DFT results

BaSiP₂O₈ (C2/m), ε_[010] = -1%, uniaxial / PBEsol / volume per atom 12.4 Å^3/atom